formula & system & method & remark & neutral F removal energy at frozen geometry [eV] \\
\hline
initially clean Al(100) with 0.8 F atoms added per nm² & recoil ejection of F from the surface, outermost F atom with 2 F-Al bonds to the surface, recoil along the outward surface normal, 1.27 nm² cell, 0 K & r2SCAN meta-GGA & this method missed its lab check on differences between elements' cohesive energies & 5.24 \\